| compound | space group | functional | result |
|---|---|---|---|
| ZnMnTi2O6 | #146 | r2SCAN+U | thermal-conductivity-weighted median phonon mean free path Λ50 at 300 K (Boltzmann transport, r2SCAN with Hubbard U) 38.4 nm; Γ_4ph/Γ_total of heat-carrying phonons at 300 K (r2SCAN+U, BTE) 10.4 % |
| BiMg2MnO6 | P1 | r2SCAN+U | thermal-conductivity-weighted median phonon mean free path Λ50 at 300 K (Boltzmann transport, r2SCAN with Hubbard U) 70.8 nm; Γ_4ph/Γ_total of heat-carrying phonons at 300 K (r2SCAN+U, BTE) 4.0 % |
| Cu2NiSiO5 | C2/m | r2SCAN+U | thermal-conductivity-weighted median phonon mean free path Λ50 at 300 K (Boltzmann transport, r2SCAN with Hubbard U) 75.3 nm; Γ_4ph/Γ_total of heat-carrying phonons at 300 K (r2SCAN+U, BTE) 9.0 % |
| Pr2CuFeO6 | #14 | r2SCAN+U | thermal-conductivity-weighted median phonon mean free path Λ50 at 300 K (Boltzmann transport, r2SCAN with Hubbard U) 46.6 nm; Γ_4ph/Γ_total of heat-carrying phonons at 300 K (r2SCAN+U, BTE) 4.3 % |
| CaCrSi4O10 | #130 | r2SCAN+U | thermal-conductivity-weighted median phonon mean free path Λ50 at 300 K (Boltzmann transport, r2SCAN with Hubbard U) 2.6 nm; Γ_4ph/Γ_total of heat-carrying phonons at 300 K (r2SCAN+U, BTE) 28.1 % |
| sarcopside-type Ni3(PO4)2 | - | r2SCAN+U | thermal-conductivity-weighted median phonon mean free path Λ50 at 300 K (Boltzmann transport, r2SCAN with Hubbard U) 48.5 nm; Γ_4ph/Γ_total of heat-carrying phonons at 300 K (r2SCAN+U, BTE) 3.5 %; relative increase in r²SCAN+U κph at T = 300 K with isotope scattering switched off 0.96 % |
| ordered Ba0.5Sr0.5Fe2O4 | #162 | r2SCAN+U | thermal-conductivity-weighted median phonon mean free path Λ50 at 300 K (Boltzmann transport, r2SCAN with Hubbard U) 7.7 nm; Γ_4ph/Γ_total of heat-carrying phonons at 300 K (r2SCAN+U, BTE) 22.7 % |
| Mn5O8 | #12 | r2SCAN+U | thermal-conductivity-weighted median phonon mean free path Λ50 at 300 K (Boltzmann transport, r2SCAN with Hubbard U) 50.8 nm; Γ_4ph/Γ_total of heat-carrying phonons at 300 K (r2SCAN+U, BTE) 5.0 % |
| Ba3Cu2O5 | Immm | r2SCAN+U | thermal-conductivity-weighted median phonon mean free path Λ50 at 300 K (Boltzmann transport, r2SCAN with Hubbard U) 30.4 nm; Γ_4ph/Γ_total of heat-carrying phonons at 300 K (r2SCAN+U, BTE) 4.6 % |
| Mg3NiO4 | #221 | r2SCAN+U | thermal-conductivity-weighted median phonon mean free path Λ50 at 300 K (Boltzmann transport, r2SCAN with Hubbard U) 196.6 nm; Γ_4ph/Γ_total of heat-carrying phonons at 300 K (r2SCAN+U, BTE) 6.0 % |
| orthorhombic SrCuO2 | - | r2SCAN+U | thermal-conductivity-weighted median phonon mean free path Λ50 at 300 K (Boltzmann transport, r2SCAN with Hubbard U) 30.8 nm; Γ_4ph/Γ_total of heat-carrying phonons at 300 K (r2SCAN+U, BTE) 5.2 % |
| Ca2MnTiO6 | #14 | r2SCAN+U | thermal-conductivity-weighted median phonon mean free path Λ50 at 300 K (Boltzmann transport, r2SCAN with Hubbard U) 30.0 nm; Γ_4ph/Γ_total of heat-carrying phonons at 300 K (r2SCAN+U, BTE) 7.3 %; fraction of bulk lattice thermal conductivity retained at a grain size of 50 nm (300 K, r2SCAN+U) 63.9 % |
| BaSr2Y2Cu2PtO10 | Cm | r2SCAN+U | thermal-conductivity-weighted median phonon mean free path Λ50 at 300 K (Boltzmann transport, r2SCAN with Hubbard U) 11.8 nm; Γ_4ph/Γ_total of heat-carrying phonons at 300 K (r2SCAN+U, BTE) 14.7 % |
| Gd2W4O15 | #14 | r2SCAN+U | thermal-conductivity-weighted median phonon mean free path Λ50 at 300 K (Boltzmann transport, r2SCAN with Hubbard U) 16.9 nm; Γ_4ph/Γ_total of heat-carrying phonons at 300 K (r2SCAN+U, BTE) 31.5 % |
| Sr2MnHfO6 | #87 | r2SCAN+U | thermal-conductivity-weighted median phonon mean free path Λ50 at 300 K (Boltzmann transport, r2SCAN with Hubbard U) 3.0 nm; Γ_4ph/Γ_total of heat-carrying phonons at 300 K (r2SCAN+U, BTE) 15.6 % |
| Mn2SnO4 | #95 | r2SCAN+U | thermal-conductivity-weighted median phonon mean free path Λ50 at 300 K (Boltzmann transport, r2SCAN with Hubbard U) 157.8 nm; proportion of heat-carrying phonon scattering due to four-phonon processes at T = 300 K in r2SCAN+U 4.08 % |
| Mn2FeCr3O8 | #166 | r2SCAN+U | thermal-conductivity-weighted median phonon mean free path Λ50 at 300 K (Boltzmann transport, r2SCAN with Hubbard U) 146.8 nm; Γ_4ph/Γ_total of heat-carrying phonons at 300 K (r2SCAN+U, BTE) 5.2 % |
| CaMg6MnO8 | #123 | r2SCAN+U | thermal-conductivity-weighted median phonon mean free path Λ50 at 300 K (Boltzmann transport, r2SCAN with Hubbard U) 78.6 nm; Γ_4ph/Γ_total of heat-carrying phonons at 300 K (r2SCAN+U, BTE) 7.9 % |
| tetragonal FeCr2O4 | - | r2SCAN+U | thermal-conductivity-weighted median phonon mean free path Λ50 at 300 K (Boltzmann transport, r2SCAN with Hubbard U) 106.7 nm; Γ_4ph/Γ_total of heat-carrying phonons at 300 K (r2SCAN+U, BTE) 8.2 %; relative increase in r²SCAN+U κph at T = 300 K with isotope scattering switched off 0.67 % |
| Mg2VO3 | #164 | r2SCAN+U | thermal-conductivity-weighted median phonon mean free path Λ50 at 300 K (Boltzmann transport, r2SCAN with Hubbard U) 27.3 nm; Γ_4ph/Γ_total of heat-carrying phonons at 300 K (r2SCAN+U, BTE) 7.0 %; relative increase in r²SCAN+U κph at T = 300 K with isotope scattering switched off 7.56 % |
| inverse spinel NiFe2O4 | #74 | r2SCAN+U | thermal-conductivity-weighted median phonon mean free path Λ50 at 300 K (Boltzmann transport, r2SCAN with Hubbard U) 175.5 nm; Γ_4ph/Γ_total of heat-carrying phonons at 300 K (r2SCAN+U, BTE) 3.7 %; relative increase in r²SCAN+U κph at T = 300 K with isotope scattering switched off 0.98 % |
| La3FeO6 | #36 | r2SCAN+U | thermal-conductivity-weighted median phonon mean free path Λ50 at 300 K (Boltzmann transport, r2SCAN with Hubbard U) 46.2 nm; Γ_4ph/Γ_total of heat-carrying phonons at 300 K (r2SCAN+U, BTE) 6.9 % |
| Fe4O3F5 | #63 | r2SCAN+U | thermal-conductivity-weighted median phonon mean free path Λ50 at 300 K (Boltzmann transport, r2SCAN with Hubbard U) 19.0 nm; Γ_4ph/Γ_total of heat-carrying phonons at 300 K (r2SCAN+U, BTE) 8.5 % |
| Ag2NiMnO4 | #10 | r2SCAN+U | thermal-conductivity-weighted median phonon mean free path Λ50 at 300 K (Boltzmann transport, r2SCAN with Hubbard U) 40.6 nm; Γ_4ph/Γ_total of heat-carrying phonons at 300 K (r2SCAN+U, BTE) 16.9 % |
| Mn3WO6 | #148 | r2SCAN+U | thermal-conductivity-weighted median phonon mean free path Λ50 at 300 K (Boltzmann transport, r2SCAN with Hubbard U) 15.6 nm; Γ_4ph/Γ_total of heat-carrying phonons at 300 K (r2SCAN+U, BTE) 10.7 % |
| Ni2Ge3O8 | #12 | r2SCAN+U | thermal-conductivity-weighted median phonon mean free path Λ50 at 300 K (Boltzmann transport, r2SCAN with Hubbard U) 102.4 nm; Γ_4ph/Γ_total of heat-carrying phonons at 300 K (r2SCAN+U, BTE) 3.1 % |
| In2V2O7 | #12 | r2SCAN+U | thermal-conductivity-weighted median phonon mean free path Λ50 at 300 K (Boltzmann transport, r2SCAN with Hubbard U) 27.4 nm; Γ_4ph/Γ_total of heat-carrying phonons at 300 K (r2SCAN+U, BTE) 7.0 % |
| perovskite Mn2FeSbO6 | - | r2SCAN+U | thermal-conductivity-weighted median phonon mean free path Λ50 at 300 K (Boltzmann transport, r2SCAN with Hubbard U) 17.6 nm; Γ_4ph/Γ_total of heat-carrying phonons at 300 K (r2SCAN+U, BTE) 20.0 % |
| LiMn2O(PO4)2 | #62 | r2SCAN+U | thermal-conductivity-weighted median phonon mean free path Λ50 at 300 K (Boltzmann transport, r2SCAN with Hubbard U) 23.0 nm; Γ_4ph/Γ_total of heat-carrying phonons at 300 K (r2SCAN+U, BTE) 18.5 % |
| sarcopside-type Fe3(PO4)2 | - | r2SCAN+U | thermal-conductivity-weighted median phonon mean free path Λ50 at 300 K (Boltzmann transport, r2SCAN with Hubbard U) 31.4 nm; Γ_4ph/Γ_total of heat-carrying phonons at 300 K (r2SCAN+U, BTE) 8.5 % |
| InCr(BO3)2 | #148 | r2SCAN+U | thermal-conductivity-weighted median phonon mean free path Λ50 at 300 K (Boltzmann transport, r2SCAN with Hubbard U) 103.9 nm; Γ_4ph/Γ_total of heat-carrying phonons at 300 K (r2SCAN+U, BTE) 3.4 % |
| SrV2O5 | Pmmn | r2SCAN+U | thermal-conductivity-weighted median phonon mean free path Λ50 at 300 K (Boltzmann transport, r2SCAN with Hubbard U) 29.3 nm; Γ_4ph/Γ_total of heat-carrying phonons at 300 K (r2SCAN+U, BTE) 5.5 % |